GGA-PBEsol predicts that the (1 1 1) surface of L12 TiIr₃ (6.6 Å film) has a work function of 5.19 eV.
r²SCAN predicts that the (1 1 0) surface of Gd₂AgZn (P4/mmm, #123) (10.1 Å film) has a work function of 3.27 eV.
r2SCAN+D3(BJ)-ATM+SOC predicts that the (101̄0) surface of Ti₆AuAs₂ (P6̄2m, #189) (12.1 Å film) has a work function of 4.05 eV.
HSE predicts that the (0 1 0) surface of Hf₂Co₄Ga₃ (C2/m, #12) (8.6 Å film) (remark: doubtful) has a work function of 4.24 eV.